Computed values

We ran ωB97X-D3(BJ) on the transition state of the gas-phase ligand exchange Mo(CH2CHCH2)Cp(CO)2 + BCl3 → MoCpCl(CO)2 + BCl2CH2CHCH2 (S = 0 pathway, step 1 of 2) and found that its Mo-C internuclear distance for the bond broken in going from reactants to products is 2.24 Å, its Mayer bond order of the Mo–C bond broken in the reaction is 1.31, its B-Cl internuclear distance for the bond broken in going from reactants to products is 1.91 Å, its Mayer bond order of the B–Cl bond broken in the reaction is 0.92, its molybdenum–chlorine distance for the bond that the reaction forms is 3.21 Å and its Mo-Cl Mayer bond order (bond formed by the reaction) is 0.25.